DFT results

Formula  Symmetry  Method  Remark  Formation energy [eV/atom]
In2SnSTe2  P3m1  DFT-HSE06  doubtful: it relaxed to a cell whose proportions differ from the given one's by over 8%  -0.3
Ni5Co2Sn  I4/mmm  DFT-PBEsol  -  -0.1
ordered Hg0.4Mg0.6S0.8Se0.2  R3m  DFT-PBEsol  -  -0.9
NaZnBiSb  I4/mmm  DFT-HSE06  -  -0.2
TiSn2S5Se  Cm  TM  doubtful: it includes the strain energy of another functional's geometry  -0.8
Zr2Sc4FeAs2  Amm2  DFT-HSE06  doubtful: it includes the strain energy of another functional's geometry  -0.6
MgCoNi2B  P4/mmm  DFT-HSE06  -  -0.1
ordered Sn1.5Si2Ge2.5C  R3m  DFT-r2SCAN  -  0.4
CdB2O4  I4/m  RPA@r2SCAN  -  -2.1
BaMg2Cu3  P4/mmm  DFT-HSE06  -  0.0
Co5CuAl4  P4/mmm  PET-OMat-S (machine-learned potential)  -  -0.4
WSn4C5  P3m1  DFT (LDA)  doubtful: it includes the strain energy of another functional's geometry  0.9
Sn3MoSe2Te6  P3m1  DFT-HSE06  doubtful: it includes the strain energy of another functional's geometry  0.0
Sc6RuSe2  P-62m  OFR2  -  -0.9
SrMg2As2O8  R-3  DFT-HSE06  -  -2.2
RuNiPtAl  F-43m  WC  doubtful: it includes the strain energy of another functional's geometry  -0.2
Pb6Cd4Se4TeS5  Pm  DFT-r2SCAN  -  -0.6
Sn2Si5C  P3m1  DFT-HSE06  doubtful: it includes the strain energy of another functional's geometry  0.5
ordered NbReS0.5Te3.5  P3m1  r2SCAN+rVV10  -  -0.3
Sr2RhZn  P21/m  SevenNet-l3i5 (machine-learned potential)  -  -0.3
Nb4W2AgCu  R-3m  DFT-HSE06  -  0.3
Mg2Cd5Te7  R3m  DFT-r2SCAN  -  -0.7
CoGe2  P42/mnm  RPA@r2SCAN  -  0.1
C14H12N2S4  P-1  DFT-r2SCAN  doubtful: it includes the strain energy of another functional's geometry  0.0
Pd3SnSSe4  P3m1  rev-vdW-DF2  -  -0.3
Sc2H2ClBr3  P3m1  DFT (LDA)  -  -2.0
ordered Mg0.8Cd0.2S0.6Se0.4  R3m  PET-MAD-S 1.6 (machine-learned potential)  -  -1.4
K2LaSbTe3S  Pm  r2SCAN+D3(BJ)+SOC  -  -1.3
La3SnN2  I4/mmm  RPA@r2SCAN  -  -1.1
CaP4  P21/c  DFT-HSE06  -  -0.6
NiCu3Al  I4mm  AM05  doubtful: it includes the strain energy of another functional's geometry  -0.1
Hf5ZrO3  R3  MACE-MPA-0 (machine-learned potential)  -  -1.8